Computed values

Calculations on the reaction GaCl3(PMe3)* + 3 H* (on O) → Ga vacancy holding 3 H + GaCl3(PMe3)(g) at a top Ga atom (originally bonded to 3 O) on bare β-Ga2O3(010) (1.37 nm² cell) with RPBE//r²SCAN+rVV10 (remark: not checked against measurements; a state may be metastable; the surface is metastable, as it has a lower form) yield an energy to desorb the etch product of 0.85 eV.
Calculations on a Cl atom (bonded to Mo, and to Si of the surface) of intact adsorbed MoO2Cl2 on clean NiSi(010) slab (Miller indices referred to the Pnma cell with b shortest) (adsorbate coverage of 0.89 per nm²) with r²SCAN ΔSCF on r²SCAN+rVV10 geometries (remark: not checked against measurements; the thin slab distorts; the surface is metastable, as it has a lower form) yield a ΔBE(Cl 2p3/2) vs. Cl bonded to Mo in MoO2Cl2(g) (adsorbate-free surface work function Φ added) of -2.89 eV, an initial-state part of BE(Cl 2p3/2) + Φ(adsorbate-free surface) − BE(2p3/2 of Mo-bonded Cl in MoO2Cl2 gas) of -0.44 eV and a final-state term of ΔBE(Cl 2p3/2) vs. Cl bonded to Mo in gas-phase MoO2Cl2, after adding the work function Φ of the adsorbate-free surface of -2.45 eV.
Calculations on CH3OH* on F-precovered Ir(111), 3.9 F nm⁻² (1.03 nm² of surface per periodic cell) with r²SCAN+rVV10//rev-vdW-DF2 (remark: the same calculation in rev-vdW-DF2 missed its lab check on clean surfaces) yield an adsorbate binding energy (negative = attractive) of -1.80 eV and an E_ads − E_ads(clean surface), positive if weaker of -0.91 eV.
Calculations on a polar Pca2_1 Hf0.5Zr0.5O2(001) slab between the Zr faces of two ZrN(111) electrodes shorted together (8 cation layers, ordered alloy, rock-salt ZrN strained to match the film, abrupt interfaces, single domain, polarization referenced to cubic fluorite) with RPBE on r²SCAN+rVV10 geometries (remark: the same calculation in HSE06 missed its lab check; the electrode is strained by up to 6.7%; a band edge is near the Fermi level in r2SCAN+rVV10, so carriers may spill into the film) yield an electron SBH at the interface on the tail side of the polarization vector of 0.76 eV, an electron injection barrier at the electrode to which the polarization points of 0.15 eV, an E_F − E_V at the interface that the polarisation points away from of 3.37 eV and a hole Schottky barrier height with polarization pointing toward the interface of 3.98 eV.
With HSE06, we obtain for Ce-alloyed polar Pca2₁ HfO2 with Ce on 9.38% of cation sites (zero external stress, random alloy modelled by one Hf29Ce3O64 SQS) a direction-averaged clamped-strain static permittivity of 22.7, a long-axis (a) static dielectric constant, strain-clamped of 19.7, a constant-strain static dielectric constant, b-axis component of 24.2 and a static dielectric constant along the polar c axis at fixed strain of 24.2.
With rev-vdW-DF2, we obtain for the band of the Zr-Cl stretch of Cl bonded to Zr (mixed with the skeletal bend at Hf bonded to five O; one mode per cell) at the reacting site after the step Hf-O-H* + ZrCl4 → Hf-O-ZrCl3* + HCl (earlier: HfCl4 binds at O-H and loses Cl as HCl, then H2O replaces the grafted group's Cl with OH, releasing HCl (three times)) on OH-terminated α-cristobalite SiO2(101) with 4.9 single Si-OH groups per nm² (cell covering 1.6 square nanometres) (remark: the product may have lower forms) a d_avg of the bonds involved in the stretching mode of 2.434 Å.
With r²SCAN + harmonic transition-state theory, we obtain for a Si dangling bond (backed by two O and one Si) near the interface of SiO2 on Si(001) (model 2) (0.9 Å into the amorphous SiO2 from interface 1, total charge 0, reaction: Si-H + HF → Si-F + H2) (remark: one path at one site in one model; the reactants have a lower arrangement; only H's modes are counted; no tunnelling; not checked against measurements) a KIE (k_H/k_D) of the forward reaction at 125 °C of 2.9 and a KIE (k_H/k_D) of the forward reaction at 400 °C of 2.1.
Calculations on an isolated pair of neutral Mg and Ar atoms (lowest electronic state found, relative to the separate atoms) with scalar-relativistic LDA (remark: not checked against measurements) yield an interatomic potential energy U(r) at r = 1.5 Å of 10.37 eV, an interatomic potential energy U(r) at r = 1.6 Å of 7.125 eV, an interatomic potential energy U(r) at r = 1.8 Å of 3.494 eV, an interatomic potential energy U(r) at r = 2 Å of 1.826 eV, an interatomic potential energy U(r) at r = 2.2 Å of 1.005 eV and an interatomic potential energy U(r) at r = 2.4 Å of 0.562 eV.
Calculations on the gas-phase protolysis IrCp(CO)2 + HCl → IrCl(CO)2 + CpH with r²SCAN-D4//ωB97X-D3(BJ) (remark: the same calculation in ωB97M-V missed its lab check on activation energies; a lower saddle may exist) yield an activation enthalpy at 298 K relative to the separated reactants on the singlet surface of 110.9 kJ mol⁻¹.
With HSE06, we obtain for V_O + N near the interface of a-SiO2 on a-InGaZnO4 (in the amorphous SiO2, 0.3 Å away from interface 1) (remark: one site in one model; includes a wider rearrangement of the stack; this method missed its lab check) a (+3/+1) charge transition level above the a-InGaZnO4 VBM of 1.67 eV and a (+1/-1) charge transition level above the a-InGaZnO4 VBM of 2.10 eV.
With r²SCAN on r²SCAN+rVV10 geometries, we obtain for a C atom (in C5H5Ru; bonded to H, 2 C and Ru; one of 5 alike) of the adsorbed product of the step RuCp2 → Ru(C5H5)* + C5H5* on bare TiN(100) surface (adsorbate coverage of 0.86 per nm²) (remark: the product may have lower forms) a ground-state q_Bader(C) of -0.20 e, a Bader charge of C with the core hole (hole charge included) of -1.23 e and a Bader electron gain ΔN of the adsorbate in response to core ionization (overestimates the transferred charge) of 0.82.
With DD-PBE0, we obtain for H interstitial in amorphous In-Ga-O (In:Ga = 2:1) (remark: a learned potential made the glass; not checked against measurements) a sample-to-sample standard deviation of the transition level ε(+1/-1) between the lowest-energy sites of the respective charge states, with only the hydride counted at q = -1 of 0.13 eV.
Calculations on a zirconium-on-yttrium substitution in monoclinic YAl3N4 (yttrium aluminum nitride) (space group Cm, #8) (ordered alloy, chemical potentials referenced to the elemental phases) with rev-vdW-DF2 with HSE06 band edges (remark: not checked against measurements) yield a formation energy (E_F = E_g/2) of -1.15 eV and a stable charge state q at midgap E_F of 1 e.
Calculations on an O atom (bonded to 3 In; to 3 In and 1 Ga without the defect; 2.88 Å from the defect) at an O vacancy holding one H (charge +1; as H on metal; the missing O was bonded to 2 In and 2 Zn; nearest metals In at 2.1 Å, In at 2.3 Å, Zn at 2.5 Å, Zn at 3.1 Å and In at 3.7 Å) in amorphous In-Ga-Zn oxide (In:Ga:Zn = 2:1:2) with r²SCAN (remark: not checked against measurements; a learned potential made the glass; without the cell's charged background, about 0.2 eV higher per unit of positive charge; with the core hole its sign may differ) yield an initial-state contribution to the O 1s binding energy shift from the average over O atoms in the defect-free film of -0.12 eV and an O 1s binding energy shift in the initial-state approximation, relative to the same atom without the defect of -0.19 eV.
Calculations on the gas-phase reaction InH2F → InH2 + F with PBE0-D3(BJ) (remark: not checked against measurements) yield a bond dissociation enthalpy, ΔH_298 of 483.0 kJ mol⁻¹ and a ΔS(298 K, 1 bar) for the reaction of 128 J/(mol K).
With HSE06 ΔSCF on r²SCAN geometries, we obtain for a Ga atom (neighbours O at 1.75, 1.77 and 1.79 Å; nearest metal Zn at 3.19 Å; 2.48 Å from the defect) at an O vacancy (charge +2; the missing O was bonded to 2 In and 1 Ga; nearest metals In at 2.4 Å, Ga at 2.5 Å, In at 2.6 Å, Ga at 3.2 Å and In at 3.4 Å) in low-density amorphous structure of InGaZnO4 at 5.24 grams per cubic centimetre (remark: not checked against measurements; a learned potential made the glass; without the cell's charged background, about 0.2 eV higher per unit of positive charge) a Ga 2p core-level shift (CLS) from the mean Ga binding energy in the pristine film of 1.79 eV.
Calculations on gaseous Hf(MeCp)(NMe2)2 (name: bis(dimethylamido)(methylcyclopentadienyl)hafnium) with r²SCAN-D4//ωB97X-D3(BJ) (remark: not checked against measurements; more diffuse functions might bind the anion more) yield an EA (adiabatic) of 0.06 eV and a vertical detachment energy of the anion of 0.11 eV.
Calculations on Ce-alloyed polar Pca2₁ HfO2 with Ce on 25% of cation sites (stress-free, one SQS (Hf24Ce8O64), homogeneous switching, polar layers become spacers and spacers become polar) with HSE06 on r²SCAN+rVV10 geometries yield a calculated energy band gap (at the transition state) of 3.91 eV.
With a collision-limit estimate on PBE0-D3(BJ), we obtain for the gas-phase reaction Ga(OSiMe3)3 → Ga(OSiMe3)2 + OSiMe3 (remark: not checked against measurements) a log10 of an upper bound on the high-pressure rate constant in s⁻¹ at 200 °C of -26.5, a log10 of an upper bound on the high-pressure rate constant in s⁻¹ at 300 °C of -18.2 and a log10 of an upper bound on the high-pressure rate constant in s⁻¹ at 400 °C of -12.3.
With r²SCAN, we obtain for an O atom (bonded to 2 In and 1 Ga; 3.73 Å from the defect) at an O vacancy holding one H (charge -1; as H on metal; the missing O was bonded to 3 In and 1 Ga; nearest metals Ga at 1.4 Å, In at 2.0 Å, In at 2.5 Å, In at 3.6 Å and Ga at 3.9 Å) in amorphous multicomponent oxide with In, Ga and Zn cations in a mole ratio of 3:1:1 (remark: not checked against measurements; a learned potential made the glass; metals trap two of the electrons, and in HSE06 such forms are almost never as stable as charge +1; without the cell's charged background, about 0.2 eV higher per unit of positive charge; with the core hole its sign may differ) an initial-state contribution to the O 1s binding energy shift from the average over O atoms in the defect-free film of 0.02 eV and an O 1s binding energy shift in the initial-state approximation, relative to the same atom without the defect of 0.06 eV.
With ωB97M-V/SMD//B3LYP-D4 with no outer waters, we obtain for the formation of dissolved [Ni(C4H4O4)(H2O)5] from [Ni(H2O)6]²⁺ and C4H4O4²⁻ in water with release of H2O (ligand, in any protonation state: succinate) (remark: this method missed its lab check; the method's mean absolute error on like measurements is 8.1 log units) a common logarithm of the equilibrium binding constant at 25 °C of 13.6 and a standard Gibbs free energy change for the reaction at 25 °C of -77.4 kJ mol⁻¹.
With HSE06 (partly with r²SCAN force constants) + T-matrix and Boltzmann transport, we obtain for a copper-on-indium substitution in bixbyite In2O3 (In(S6) site, q = +2, without phonon-carrier scattering) (remark: the same calculation in r2SCAN missed its lab check on dopants that give free carriers; the defect's scattering is probably a little low) a κ_L at room temperature with 1 × 10¹⁷ defects/cm³ of 12.8 W m-1 K-1, a lattice thermal conductivity at room temperature for a defect concentration of 1 × 10¹⁸ cm⁻³ of 12.7 W m-1 K-1, a phonon thermal conductivity at room temperature and a defect density of 1 × 10¹⁹ cm⁻³ of 12.6 W m-1 K-1, a κ_ph (T = 300 K, N_def = 1 × 10²⁰ cm⁻³) of 11.6 W m-1 K-1 and a phononic thermal conductivity at room temperature with 1 × 10²¹ defects per cubic centimetre of 7.86 W m-1 K-1.
With r²SCAN+rVV10, we obtain for the reaction HfCp2Cl2 → C10H9Cl2Hf* + H* (by C-H scission; HfCp2Cl2 = dichlorobis(cyclopentadienyl)hafnium) at a full inhibitor layer of bis(dimethylamino)dimethylsilane (bound by SiMe2(NMe2)2 → SiC4H12N* + C2H6N*; 1.3 per nm²) on pristine W(110) (cell footprint 1.48 nm²) (remark: the inhibitors move aside, over an unknown barrier) a reacting C–H bond distance at the saddle point of 1.43 Å, a reacting H–W bond distance at the saddle point of 2.29 Å and a reacting C–W bond distance at the saddle point of 2.34 Å.
Calculations on a fluorine-on-oxygen substitution in rutile TiO2 (space group P42/mnm, #136) (charge 0, spin 1/2, about Cs symmetry, nucleus: Ti with 6 O at 1.91 to 2.03 Å, 3.54 Å from the atom with the most spin) with HSE06 (remark: hardly checked against measurements for such a metal; much of the isotropic part may be the PAW potential's error; the orbital term is left out, and may be large) yield an isotropic hyperfine parameter a for ⁴⁷Ti of -3.27 MHz.